| Compound | Symmetry | System | measured | Method | Result |
|---|---|---|---|---|---|
| intermetallic MnPt3 | P4/mmm | in the unit cell of MnZn3 | unstrained MnPt3 (Cu3Au type, Pm-3m): saturation moment per atom = 1.03 μB (77 K) | vdW-DF2 | magnetic moment 0.00 μB per atom |
| In | I4/mmm | - | - | DFT (PBEsol) | density of states within about 0.2 eV of the Fermi level 0.429 states/eV per atom; mean Fermi velocity 15.35 10⁵ m/s |